1. MgZn₂Se₃ in P3m1: DFT (PBEsol) elastic constant C13 36.64 GPa, elastic constant C33 102.8 GPa, elastic constant C44 17.72 GPa, Poisson's ratio (Hill average) 0.331, longitudinal speed of sound in a polycrystal 4.367 km/s, transverse speed of sound in a polycrystal 2.197 km/s